HSE06+D3 predicts that cinnabar-type mercury monoxide has a mass per unit volume of 10.42 g/cm^3. In experiments on it, the density is 11.14 g/cm³ (trigonal).